First-principles data

At the r2SCAN level, the (211) surface of L21 InPd2Ti shows a work function of 4.15 eV.
According to r2SCAN, the (130) surface of thorium digermanide [Cmcm] has a work function of 3.89 eV.
According to r2SCAN, the (001) surface of Au5HfY [P4/nmm] has a work function of 4.34 eV.
At the r2SCAN level, the (103) surface of AcAs2Ni2 [I4/mmm] (spin-restricted) shows a work function of 3.60 eV.
According to r2SCAN+rVV10, the (001) surface of CsHf6Si6Sb4Te2 [I4/mmm] has a work function of 2.08 eV.
At the r2SCAN level, the (001) surface of IrReRu2 [Cmcm] shows a work function of 5.29 eV.
At the r2SCAN level, the (211) surface of B4FeTb [Pbam] shows a work function of 3.88 eV.
According to r2SCAN, the (201) surface of Cu4LiTh [Cmmm] has a work function of 3.30 eV.
At the r2SCAN+rVV10 level, the (100) surface of Nb2O7Sr3 [I4/mmm] shows a work function of 2.27 eV.
At the r2SCAN level, the (10-12) surface of N9Ta7 [P321] shows a work function of 3.96 eV.
At the r2SCAN level, the (100) surface of SrNiGa3 [I4mm] (no spin) shows a work function of 3.71 eV.
At the PBEsol level, the (130) surface of Pt3Bi2Sb [Cmcm] shows a work function of 4.28 eV.
According to r2SCAN, the (331) surface of Al2FeNi [Fm-3m] has a work function of 4.48 eV.
At the r2SCAN level, the (110) surface of monoclinic cobalt diantimonide [P2_1/c] (spin-restricted) shows a work function of 4.69 eV.
At the r2SCAN level, the (114) surface of Ga5ZnZr2 [I-4m2] shows a work function of 4.07 eV.
According to r2SCAN, the (111) surface of Ba3NPb [Pm-3m] has a work function of 2.61 eV.
According to r2SCAN, the (0001) surface of niobium subcarbide [P-3m1] has a work function of 4.62 eV.
According to r2SCAN+rVV10, the (100) surface of SnTe3 [C2/m] has a work function of 4.82 eV.
At the r2SCAN level, the (100) surface of Pt2W [Cmcm] shows a work function of 5.46 eV.
At the r2SCAN level, the (10-10) surface of K2Pt8Rb [P6_3/mmc] shows a work function of 3.19 eV.
At the r2SCAN level, the (107) surface of Tc2V3 [I4/mmm] shows a work function of 4.43 eV.
According to r2SCAN, the (102) surface of Ru5Si4 [Pnma] has a work function of 4.60 eV.
According to r2SCAN, the (110) surface of Ni2SiZn [P4/mmm] (spin-restricted) has a work function of 4.78 eV.
At the r2SCAN level, the (01-12) surface of HfRu4Sc2Ta [R-3m] shows a work function of 3.43 eV.
At the r2SCAN level, the (010) surface of CaIrZn [Cmcm] shows a work function of 2.23 eV.
At the r2SCAN level, the (107) surface of InNd2Ni2 [I4_1/amd] (spin-restricted) shows a work function of 3.47 eV.
At the r2SCAN level, the (10-14) surface of BaHfP2 [R-3m] shows a work function of 3.40 eV.
According to r2SCAN, the (10-12) surface of N3Ta2Ti [P6_3/mmc] has a work function of 4.47 eV.
At the r2SCAN level, the (10-14) surface of C2CeZr [R-3m] shows a work function of 3.27 eV.
At the r2SCAN level, the (10-12) surface of Cr2AlC MAX phase [P63/mmc] shows a work function of 4.16 eV.
According to r2SCAN, the (10-10) surface of Al2NOTi4 [P-3m1] has a work function of 3.78 eV.
According to r2SCAN, the (520) surface of lanthanum disilicide [P4_332] has a work function of 3.49 eV.